Computed values

Zn at the Σ7 (321)[-111] symmetric tilt grain boundary in bcc Mo, substituting for Mo, 2.69 solute atoms per nm²; LAK + Landauer transport (remark: the same calculation in r2SCAN missed its lab check on pure metals' clean boundaries; may not be converged); change in specific resistance relative to the clean grain boundary: 0.295 fΩ m²; specific resistance: 1.10 fΩ m²; mean probability of electron backscattering at the interface: 55.7 %; ballistic Landauer conductance per unit area: 0.5076 ×10¹⁵ S/m²
Mg_Cu substitution at the (112)[1-10] STGB in θ-CuAl2, solute coverage 1.21 atoms/nm²; r2SCAN + Landauer transport (remark: this method missed its lab check on pure metals' clean boundaries; may include another fault beside the boundary; a lower structure may exist; may not be converged); change in specific resistance relative to the clean grain boundary: 0.005 fΩ m²; specific resistance: 0.593 fΩ m²; mean probability of electron backscattering at the interface: 37.1 %; ballistic Landauer conductance per unit area: 0.6258 ×10¹⁵ S/m²
P in fcc Cu (at the Σ7 (321)[-111] STGB), substitutional at Cu site, 4.18 solute atoms/nm²; LAK + Landauer transport (remark: the same calculation in r2SCAN missed its lab check on pure metals' clean boundaries; may not be converged); change in specific resistance relative to the clean grain boundary: 0.391 fΩ m²; specific resistance: 0.553 fΩ m²; mean probability of electron backscattering at the interface: 38.7 %; ballistic Landauer conductance per unit area: 0.6990 ×10¹⁵ S/m²
Ru substituting for Ni at the Σ3 (111)[1-10] symmetric tilt grain boundary in CsCl-type NiAl, 3.52 solute atoms per nm²; PBEsol + Landauer transport (remark: the same calculation in r2SCAN missed its lab check on pure metals' clean boundaries; may not be converged); change in specific resistance relative to the clean grain boundary: 0.192 fΩ m²; specific resistance: 0.871 fΩ m²; mean probability of electron backscattering at the interface: 48.6 %; ballistic Landauer conductance per unit area: 0.5577 ×10¹⁵ S/m²
Mg solute at the fcc Rh Σ3 (112)[1-10] STGB, substitutional at Rh site, 1.41 solute atoms/nm²; LAK + Landauer transport (remark: the same calculation in r2SCAN missed its lab check on pure metals' clean boundaries; may not be converged); change in specific resistance relative to the clean grain boundary: 0.039 fΩ m²; specific resistance: 0.387 fΩ m²; mean probability of electron backscattering at the interface: 47.4 %; ballistic Landauer conductance per unit area: 1.226 ×10¹⁵ S/m²
Mg at the symmetric Σ5 (210)[001] tilt GB in W (bcc), substitutional at W site, 1.11 solute atoms/nm²; LAK + Landauer transport (remark: the same calculation in r2SCAN missed its lab check on pure metals' clean boundaries; may not be converged); change in specific resistance relative to the clean grain boundary: 0.18 fΩ m²; specific resistance: 1.77 fΩ m²; mean probability of electron backscattering at the interface: 56.9 %; ballistic Landauer conductance per unit area: 0.3217 ×10¹⁵ S/m²
Co substituting for Ru at the Σ9 (221)[1-10] symmetric tilt grain boundary in CsCl-type RuAl, 3.75 solute atoms per nm²; r2SCAN + Landauer transport (remark: this method missed its lab check on pure metals' clean boundaries; the functionals differ widely on the added resistance; what a magnetic solute adds depends strongly on the functional; the functionals differ on the solute's moment; may not be converged); change in specific resistance relative to the clean grain boundary: 0.443 fΩ m²; specific resistance: 1.29 fΩ m²; mean probability of electron backscattering at the interface: 64.1 %; ballistic Landauer conductance per unit area: 0.4956 ×10¹⁵ S/m²
O at the grain boundary of a Σ5 (001) twist bicrystal of fcc Ir, substitutional at Ir site, 1.35 solute atoms/nm²; LAK + Landauer transport (remark: the same calculation in r2SCAN missed its lab check on pure metals' clean boundaries; may not be converged); change in specific resistance relative to the clean grain boundary: 0.084 fΩ m²; specific resistance: 0.707 fΩ m²; mean probability of electron backscattering at the interface: 58.5 %; ballistic Landauer conductance per unit area: 0.8269 ×10¹⁵ S/m²